DFT results

S substituting for Cl (SCl) in cubic Cl6Fr2Ta (space group Fm-3m) (site fraction 1/24) was studied in r²SCAN+SOC, where its electronic density of states near the Fermi level (within about 0.4 eV) equals 0.605 states/eV per atom.
monoclinic AgCNO (space group P21/m) was studied in r²SCAN+D3(BJ)-ATM, where its computed widest gap in the density of states around EF equals 3.359 eV and its computed HOMO-LUMO energy gap ΔEHL equals 3.359 eV.
Within DFT-LDA, a neutral vacancy on the Ni sublattice (VNi) (site 2 of 2) in trigonal AgIn5Ni2Pd2 (space group P3m1) (30-atom simulation cell) is found to have an electronic density of states near the Fermi level (within about 0.4 eV) of 0.432 states/eV per atom.
A neutral O vacancy (site 5 of 6) in Ca4LuB3O10 (space group Cm) (36-atom cell) was studied in hybrid DFT (HSE06), where its computed widest gap in the density of states around EF equals 3.592 eV and its computed HOMO-LUMO energy gap ΔEHL equals 3.592 eV.
Within DFT (PBEsol), the (100) tetragonal BaGaPd2Sb surface (space group P4/nmm) (t_film = 6.9 Å) is found to have an electronic density of states near the Fermi level (within about 0.2 eV) of 0.831 states/eV per atom.
Within PET-OMat-S (machine-learned potential), Pt substituting for Al (PtAl) in AlC2Ta3 MAX phase (site fraction 1/8) is found to have a substitution energy E_sub of -0.31 eV.
rhombohedral As4Ga4InN (space group R3m) was studied in PET-MAD-S 1.6 (machine-learned potential), where its lowest q = 0 optical phonon frequency ν_opt (minus sign if imaginary) equals 40.99 cm-1.
Within DFT (r2SCAN), a neutral vacancy on the In sublattice (VIn) (11-fold site) in tetragonal In5IrZr (space group P4/mmm) (28-atom host supercell, chemical potentials taken from the elemental phases) is found to have a defect formation enthalpy ΔHf of 0.72 eV.
A neutral Tl-on-Ag antisite defect (TlAg) in cubic AgCl6PdTl2 (space group Fm-3m) (40-atom simulation cell) was studied in DFT-LDA, where its electronic density of states near the Fermi level (within about 0.4 eV) equals 0.223 states/eV per atom.
A (010) film of Ca2VO4 (about 14 Å thick (on the ordered crystal's own axes)) was studied in DFT-LDA, where its electron affinity χ equals 2.47 eV.
Within r²SCAN+rVV10, W substituting for vanadium (W_V) in rhombohedral C4MoTi2V (space group R3m) (site fraction 1/4) is found to have a substitution energy E_sub of 0.91 eV.
Within DFT (PBEsol), Cu substituting for Si (CuSi) in hexagonal O2Si (space group P6322) (site fraction 1/12) is found to have a total spin magnetic moment of the cell of 3 μB and a maximum local spin moment of 1.055 μB.
Within r²SCAN+SOC, the (11-20) rhombohedral C2N2TaTi3 surface (space group R-3m) (t_film = 4.6 Å) is found to have a workfunction of 3.70 eV.
tetragonal CaCs2I4 (space group I4/mmm) was studied in hybrid DFT (HSE06), where its computed band-gap energy equals 4.75 eV.
the (11-20) rhombohedral CHf2In surface (space group R3m) (t_film = 8.2 Å) was studied in DFT (r2SCAN), where its workfunction equals 3.36 eV.
the (001) orthorhombic BeF3Rb surface (space group P212121) (t_film = 6.3 Å) was studied in HSEsol, where its computed minimum direct band gap equals 8.308 eV.
Within DFT (r2SCAN), TaV5W4 (space group P4/mmm) is found to have a computed band-gap energy of 0.00 eV.
the (110) orthorhombic Ag2BaSe2SiTe2 surface (space group Fmm2) (t_film = 14.5 Å) was studied in hybrid DFT (HSE06), where its E_surf equals 0.18 J m⁻².
Within DFT (r2SCAN), Ta substituting for Ti in LiNbO3-type MgTiO3 (space group R3c) (1 in 8) is found to have a total spin magnetic moment of the cell of 0.999 μB and a maximum local spin moment of 0.181 μB.
Within DFT (PBEsol), the (100) orthorhombic Co5Fe2Si surface (space group Pbam) (t_film = 4.8 Å) is found to have a magnetic moment of 1.51 μ_B/atom.
Within DFT (r2SCAN), Pt substituting for Ni (PtNi) in hexagonal Co3CuNi3 (space group P63/m) (site fraction 1/12) is found to have a lattice constant a of 6.615 Å, a lattice parameter c of 4.057 Å, an average distance from the dopant site to its 12 nearest neighbors of 2.542 Å and a per-atom volume change ΔV/V0 of 1.956 %.
Fe substituting for Mn (FeMn) (site 3 of 4) in monoclinic Mn8TaZr3 (space group Cm) (site fraction 1/24) was studied in hybrid DFT (HSE06), where its electronic density of states near the Fermi level (within about 0.4 eV) equals 0.367 states/eV per atom, its DOS spin polarization near EF equals -9.08 %, its total spin magnetic moment of the cell equals 57.14 μB and its maximum local spin moment equals 3.309 μB.
Within DFT (r2SCAN), Sb substituting for Ge (SbGe) in tetragonal Al2AuBaGe (space group I4mm) (site fraction 1/5) is found to have an electronic density of states near the Fermi level (within about 0.4 eV) of 0.298 states/eV per atom.
cubic GeNi2S4 (space group Fd-3m) was studied in PBEsol+DMFT, where its computed band-gap energy equals 0.00 eV.